First-principles data

[GGA-PBEsol] (2×1) Si(001) with H termination everywhere else, band of the antisymmetric deformation of SiH3 bonded to Ge (2 modes per cell) at the reacting site after the step SiH3Cl(g) → SiH3* + Cl* (at the two atoms of one dimer (bare Ge and bare Ge)), simulation cell of 2.4 nm² (remark: not checked against measurements; the product may have lower forms; rough, from few k-points): absolute IR intensity A per cell (E ∥ surface, both directions summed) = 92 km/mol
[rev-vdW-DF2] α-cristobalite SiO2(101) with a single-silanol density of 4.9 nm⁻², band of the rock of SiH2 bonded to two O (mixed with the bend of OH bonded to Si; one mode per cell) at the reacting site after the step O-SiH3* + H2O → O-SiH2(OH)* + H2 (earlier: SiH3(NiPr2) binds at O-H and loses NiPr2 as HNiPr2), simulation cell of 1.6 nm² (remark: not checked against measurements; the product may have lower forms): per-cell infrared absorption intensity for light polarized normal to the surface = 0.0 km/mol
[r2SCAN+rVV10] β-Si3N4(0001) with 6.0 NH2 and 6.0 NH per nm², band of the N-H stretch of NH bonded to two Si (one mode per cell) at the reacting site after the step N-HfCl3* + NH3 → N-HfCl2(NH2)* + HCl (earlier: HfCl4 binds at N-H and loses Cl as HCl), 1.5 nm² cell (remark: not checked against measurements; the product may have lower forms): per-cell infrared absorption intensity for light polarized normal to the surface = 13 km/mol